Computed values

TaNbVO6 in Cm by AK13 (remark: doubtful) -> hole effective mass mh* harmonically averaged over directions 5.621 m_0
NaRhSe2 in R-3m by r²SCAN -> hole effective mass mh* harmonically averaged over directions 1.631 m_0
Li4BaAs2 in R-3m by r²SCAN -> hole effective mass mh* harmonically averaged over directions 0.428 m_0
Ba8As4SeS in F-43m by r²SCAN -> hole effective mass mh* harmonically averaged over directions 1.731 m_0, energy relative to the composition-weighted average of Ba4As2S and Ba4As2Se in their Fd-3m forms 0.797 meV atom⁻¹